{"formula": "Y2CuSi3 (yttrium copper silicide)", "sg": "P-6m2, No. 187", "xc": "r²SCAN", "V/N [Å³ per atom]": 19}
{"formula": "intermetallic Re6RuOs", "sg": "Pmm2, No. 25", "xc": "r²SCAN", "magnetic moment [μB per atom]": 0.0}
{"formula": "intermetallic Li3Cd", "sg": "Pm-3m, No. 221", "xc": "r²SCAN", "D_calc [g/cm3]": 2.98, "energy above the convex hull of competing phases [meV/atom]": 17, "cohesive energy per atom [eV/atom]": 1.60, "DOS at E_F [per eV per atom]": 0.39}
{"formula": "Nb8W6O7 (niobium tungsten oxide)", "sg": "P4/mmm, No. 123", "xc": "r²SCAN", "V/N [Å³ per atom]": 14}